Computed values

We ran transition-state theory with Eckart tunneling on r2SCAN-D4//ωB97X-D3(BJ) on the gas-phase reaction MoO2Br2 + HOSiH2OSiH2OH → MoO2(OSiH2OSiH2OH)Br + HBr (second reactant: a molecular model of a pair of neighbouring silanols; surface modeled: silica) (remark: not checked against measurements; a proton relay through the neighboring OH wasn't searched, and can be far lower; another of the model's groups binds in the highest saddle, which may lie too low) and found that its log10(k_∞/cm³ molecule⁻¹ s⁻¹) at 100 °C is -17.0, its log10(k_∞/cm³ molecule⁻¹ s⁻¹) at 200 °C is -16.9, its log10(k_∞/cm³ molecule⁻¹ s⁻¹) at 300 °C is -16.9 and its log10(k_∞/cm³ molecule⁻¹ s⁻¹) at 400 °C is -16.8.
When the reaction BuSH → SBu* + H* (by S-H scission; BuSH = butanethiol) on pristine TiC(100) (1.21 nm² cell, gas at 10 Pa) is calculated with transition-state theory on r2SCAN+rVV10 (remark: this method missed its lab check on sticking probabilities), the Arrhenius activation energy of the reaction from the adsorbed state at 250 °C is 0.21 eV, the log10(ν / s⁻¹) of the reaction out of the adsorbed state at 250 °C is 12.6, the log10 of the rate constant from the adsorbed state in s⁻¹ at 250 °C is 10.6, the log10 of the reverse rate constant in s⁻¹ at 250 °C is 4.1 and the log₁₀ of the forward reaction rate per surface site (s⁻¹) at 250 °C, back reaction ignored is 4.4.
When the gas-phase reaction Ga(NEt2)3 → GaH(NEt2)2 + EtN=CHMe is calculated with PBE0-D3(BJ), the magnitude of the imaginary vibrational frequency at the first-order saddle point is 689 1/cm, the d_TS(C-H), breaking bond is 1.692 Å, the d_TS(Ga-N), breaking bond is 2.034 Å and the TS Ga-H bond distance (bond being made) is 1.728 Å.
When the etch step (*Si)(*SiH)2SiH + HF(g) + H2O(g) → (*Si)(*SiH)SiHF + *SiH2 + H2O(g) (HF breaking the Si-Si chain bond, with H2O as the proton's relay) on H-terminated Si(110) (one H per surface Si atom) (1.25 nm² cell) is calculated with HSE06-D3(BJ)//r2SCAN+rVV10 with a CCSD(T) cluster correction (remark: not checked against measurements), the total adsorption energy of the two co-adsorbed reactants (negative for exothermic adsorption) is -0.57 eV, the reaction energy from separated reactants to separated products is -0.19 eV, the E(adsorbed products) − E(separated reactants) is -0.36 eV and the energy required to desorb the volatile reaction product is 0.17 eV.
When interstitial C near the interface of SiO2 on the polar faces of 4H-SiC (2.1 Å into the amorphous SiO2 from interface 1, the Si face, (0001), of 4H-SiC against SiO2, bonded to 1 O at charge +2, bonded to 1 H + 1 O + 1 Si at charge -1) is calculated with TASK (remark: one site in one model; shallow levels aren't counted; the defect moves or rebonds away from this site; its depth differs with its charge), the equilibrium charge state for E_F = E_VBM of 4H-SiC is 2 e.
We ran HSE06 on V_O with 2 La replacing 2 adjacent Hf near the a-HfO2/a-In2O3 interface (1.0 Å into the amorphous HfO2 from interface 1) (remark: one site in one model; a metastable level; this method missed its lab check) and found that its +2/+1 CTL referenced to the VBM of amorphous In2O3 is 1.83 eV and its +1/0 CTL referenced to the VBM of amorphous In2O3 is 0.87 eV.
When the gas-phase dissociative electron attachment e⁻ + SnCl3I → SnCl2I + Cl⁻ is calculated with B2GP-PLYP-D3(BJ)//ωB97X-D3(BJ) (remark: not checked against measurements), the 0 K thermochemical threshold energy is -0.09 eV.
When the reaction Hf-O-H* + Ti(OMe)4 → Hf-O-Ti(OMe)3* + MeOH (next cycle's ligand exchange; following O-H* + HfCl4 → O-HfCl3* + HCl and then O-HfCl3* + H2O → O-HfCl2(OH)* + HCl and then O-HfCl2(OH)* + H2O → O-HfCl(OH)2* + HCl and then O-HfCl(OH)2* + H2O → O-Hf(OH)3* + HCl; the grafted Hf is bonded to one O and one OH of the surface) on α-cristobalite SiO2(101) with 4.9 single silanols per nm² (1.63 nm² cell) is calculated with HSE06-D3(BJ)//r2SCAN+rVV10 (remark: not checked against measurements), the energy of adsorption before reaction, with negative values for bound states is -2.00 eV, the reaction energy from separated reactants to separated products is -0.90 eV, the reaction energy to the adsorbed product state, referenced to the separated reactants, before desorption is -1.91 eV and the energy cost of desorbing the gaseous product from the surface is 1.01 eV.
We ran HSE06 ΔSCF on r2SCAN geometries on the vacancy-Si pair (V_N–Si_Al) in AlN (charge 0, atom: Si with 3 N at 1.82 to 1.85 Å, part of the defect) (remark: such values missed their lab check; the frozen core may make Si's shifts 10 to 20% too large) and found that its Si 2p XPS chemical shift vs. Si on the Al site (q = +1) is -2.23 eV.
We ran LAK on r2SCAN geometries on an O atom (bonded to 1 In, 1 Ga and 2 Zn; 3.72 Å from the defect) at interstitial H (charge -1; as a hydroxyl; nearest metals Ga at 2.5 Å, In at 2.8 Å, Zn at 2.8 Å, Zn at 3.2 Å and Ga at 3.3 Å) in amorphous In-Ga-Zn-O (In:Ga:Zn = 3:1:2) (remark: such values missed their lab check; a learned potential made the glass; it may ionize in a larger cell; metals trap two of the electrons, and in HSE06 such forms are almost never as stable as charge +1; the sign means little, as η is near 1) and found that its ¹⁷O quadrupole coupling constant (C_Q) is 1.69 MHz.
We ran PBEsol on BeIr5Mg2B2 (P4/mbm, tetragonal) (r2SCAN structure) and found that its specific Sharvin conductance, (001) plane is 0.939 ×10¹⁵ S/m², its specific Sharvin conductance, (100) plane is 0.420 ×10¹⁵ S/m², its specific Sharvin conductance, (110) plane is 0.399 ×10¹⁵ S/m², its specific Sharvin conductance, (101) plane is 0.904 ×10¹⁵ S/m² and its specific Sharvin conductance, (111) plane is 0.876 ×10¹⁵ S/m².
When YAu2 (I4/mmm) is calculated with RPBE (remark: not checked against measurements), the ρλ along the a axis at constant λ is 17.6 ×10⁻¹⁶ Ω m², the resistivity–mean free path product for transport along c, constant-λ approximation is 13.8 ×10⁻¹⁶ Ω m² and the directionally averaged resistivity–mean free path product, constant-λ approximation is 16.1 ×10⁻¹⁶ Ω m².
When gaseous Fe(C4H6)(CO)2⁻ (doublet, anion of: (butadiene)dicarbonyliron) is calculated with ωB97X-D3(BJ), the lowest integrated Hirshfeld spin density on a single carbonyl ligand is -0.11 and the highest Hirshfeld spin population among the CO ligands is -0.10.
When gaseous Cu(OAc) (name: (acetato)copper) is calculated with r2SCAN-D4//ωB97X-D3(BJ) (remark: not checked against measurements; the double hybrid and the other functionals disagree), the vertical IP is 8.40 eV and the adiabatic ionization energy (AIE) is 8.03 eV.
When [RuF2(OH)2(H2O)2]− in water (octahedral, doublet) is calculated with ωB97M-V/SMD//B3LYP-D4 with no outer waters, the Ru partial atomic charge (IAO) is 1.40 e, the ⟨q_IAO⟩ of the F ligands is -0.73 e, the IAO charge per coordinated H2O (avg.) is 0.17 e, the ⟨q_IAO⟩ of the OH ligands is -0.64 e, the most positive H atomic charge (IAO) is 0.434 e and the spin population ρ_s(Ru) is 0.87.
When polar orthorhombic (Pca21) HfO2 with Ti on 6.25% of the cation sites ((001) film at -1% biaxial strain, one quasi-random Hf30Ti2O64 cell, lowest unconstrained path found for polarization reversal in 32 formula units) is calculated with LDA (remark: not checked against measurements), the ferroelectric switching barrier is 32.9 meV per formula unit.
We ran r2SCAN on HSE06 geometries on Ga-site Os (Os_Ga) in ZnGaInO4 (P2/m, monoclinic) (Ga and Zn ordered in rows, charge +2, spin 1/2, about Cs symmetry, nucleus: O with 1 Os at 1.98 Å and 3 In at 2.25 to 2.28 Å, 1.98 Å from the atom with the most spin) and found that its ¹⁷O quadrupole coupling constant is -3.46 MHz and its integrated spin magnetization in the atom's Voronoi volume is 0.062 electrons.
When an O atom (bonded to 3 In and 1 Ga at 1.91 to 2.36 Å) in amorphous In-Ga-O with In:Ga = 3:1 (defect-free, quenched sample 1) is calculated with HSE06 on r2SCAN geometries (remark: such values missed their lab check; a learned potential made the glass), the ¹⁷O quadrupole coupling constant (C_Q) is 3.83 MHz.
When a substrate-free layer, 1.75 nm thick, parallel to the (0001) plane of MoP (P-6m2, hexagonal) (11 atomic layers, both faces Mo-terminated, with 5.5 F atoms/nm² adsorbed in an ordered layer on the top face) is calculated with PBEsol on rescaled r2SCAN geometries (remark: this method missed its lab check on elements' work functions), the average work function of the top and bottom surfaces is 4.44 eV.
We ran HSE06 on r2SCAN geometries on an O atom (bonded to 4 In; 2.53 Å from the defect) at interstitial H (charge -1; as H on metal; nearest metals In at 1.9 Å, In at 2.0 Å, In at 2.2 Å, Zn at 2.9 Å and In at 3.5 Å) in amorphous In-Ga-Zn-O (In:Ga:Zn = 5:1:6) (remark: such values missed their lab check; a learned potential made the glass; usually not the lowest form at this charge; includes a lasting rearrangement of the glass) and found that its ¹⁷O quadrupole coupling constant (C_Q) is 3.57 MHz.
We ran scalar-relativistic r2SCAN on a free pair of neutral osmium and lead atoms (lowest electronic state found, classical scattering by the repulsive part of the potential, Pb striking Os at rest, by laboratory energy) (remark: not checked against measurements) and found that its cross-section for nuclear stopping at an energy of 209 eV is 626 eV Å², its cross-section for nuclear stopping at an energy of 627 eV is 1240 eV Å², its cross-section for nuclear stopping at an energy of 2089 eV is 2440 eV Å² and its cross-section for nuclear stopping at an energy of 6268 eV is 4260 eV Å².
We ran r2SCAN+rVV10 on the etch step F2(g) → F (on a further Ge) + F (on a further Si), with the surface's Ge-Si parted (the first reaction of F2 near the Si-Ge back bond of (*Ge)SiF3; once the site has reacted with 2 F2) on Si0.5Ge0.5(100)-(2×1) with its dimer atoms each bearing one F (at a site where one Ge atom starts bonded to Si at 2.36, Ge at 2.43, Ge at 2.44, Ge at 2.45 Å, 1.22 nm² cell) (remark: one random arrangement of the alloy; the saddle may be that of another motion) and found that its F-F distance at the transition state, a bond that the reaction breaks is 1.40 Å and its lower bound on the imaginary frequency of the transition state is 48 1/cm.
When intact adsorbed AlEt3 on Ir(111)-(2×2) with 0.25 ML of O in fcc sites (coverage 0.98 per nm²) is calculated with r2SCAN on r2SCAN+rVV10 geometries (remark: at best metastable, as a reacted form is lower), the WF after adsorption is 4.94 eV.
We ran r2SCAN+rVV10 on WF6 adsorbed on bare bixbyite In2O3(111) (coverage 0.56 per nm², intact) (remark: at best metastable, as a reacted form is lower in r2SCAN+rVV10) and found that its surface deformation energy is 1.59 eV, its adsorbate contribution to the deformation energy is 4.09 eV, its interaction energy between the distorted adsorbate and distorted surface is -7.72 eV and its adsorption energy contribution from nonlocal vdW correlation is -0.42 eV.
We ran ωB97M-V/C-PCM//B3LYP-D4 on Si–N bond cleavage in the silicon oxynitride cluster model Si(OSiH3)2(NH2)-NHSiH3 by F⁻ in aqueous solution (3 further explicit waters, etchant at 1 mol/L, associative path) (remark: this method missed its lab check) and found that its free energy of the pre-reaction complex with respect to the isolated reactants at 25 °C is 37.0 kJ mol⁻¹, its Gibbs energy of activation Δ‡G for TS1 measured from the isolated reactants (formation of the Si-F bond, 25 °C) is 43.5 kJ mol⁻¹, its Gibbs energy change from the separated reactants to the first intermediate (adduct) at 25 °C is 23.0 kJ mol⁻¹, its Gibbs free energy of the second transition state (H transfer) relative to the separated reactants at 25 °C is 50.3 kJ mol⁻¹, its ΔG of the second intermediate vs. separated reactants (adduct, 25 °C) is 42.6 kJ mol⁻¹ and its Gibbs energy at 25 °C of the third activated complex (formation of the Si–O bond and transfer of hydrogen) taking the separated reactants as zero is 86.6 kJ mol⁻¹.
When CoYGe2 (Cmcm, orthorhombic) (r2SCAN structure, axes c < a < b) is calculated with r²SCAN, the mean Fermi velocity v_F is 5.97 ×10⁵ m/s.
When interstitial molecular O2 in amorphous indium gallium oxide (In:Ga = 1:2) (at a site beside a void where it rests at charge 0 as a triplet O2 molecule, with O bonded to no metal, and O bonded to no metal) is calculated with DD-PBE0 (remark: a learned potential made the glass; not checked against measurements, and a related check on crystals missed; one site in one model; includes a lasting rearrangement of the glass), the (0/2-) defect level below the bottom of the conduction band is 1.45 eV and the (-/2-) defect level below the bottom of the conduction band is 1.33 eV.
When gaseous P(SiH3) (name: (silyl)phosphorus) is calculated with ωB97M-V without VV10//ωB97X-D3(BJ), the dipole moment is 0.42 D.
When an adatom of F on free-standing monolayer 1T-ZrS2 is calculated with rev-vdW-DF2 (remark: a shallow level, mostly set by the cell's size; depends on the cell's size; one charge is never the lowest in HSE06 (negative U); such values missed their lab check), the acceptor ionization energy (0/-) is 0.20 eV, the (0/-) defect level below the bottom of the conduction band is 0.94 eV and the vacuum-referenced (0/-1) charge transition level is -6.40 eV.
We ran r²SCAN on the antiphase boundary on (110) in GaAs (F-43m) (after sliding sideways from the ideal structure, with 2×10²⁰ free holes per cm³) and found that its expansion normal to the fault plane is 0.033 Å.
We ran PBEsol on rescaled r2SCAN geometries on a substrate-free layer, 1.78 nm thick, parallel to the (110) plane of Mo (Im-3m, cubic) (8 atomic layers, 300 K, current along [1-1-1]) (remark: not checked against measurements) and found that its ballistic conductance per width G/W at -0.2 eV relative to the Fermi level is 30.5 G₀/nm, its ballistic conductance per width G/W at -0.1 eV relative to the Fermi level is 30.9 G₀/nm, its ballistic conductance per width G/W at +0.1 eV relative to the Fermi level is 32.9 G₀/nm and its ballistic conductance per width G/W at +0.2 eV relative to the Fermi level is 35.4 G₀/nm.
We ran B2GP-PLYP-D3(BJ)//ωB97X-D3(BJ) on the TiCl2(OH)⁺ + OH⁻ channel in the electron-impact ion-pair dissociation of gas-phase TiCl2(OH)2 (remark: not checked against measurements) and found that its 0 K thermochemical threshold energy is 11.09 eV.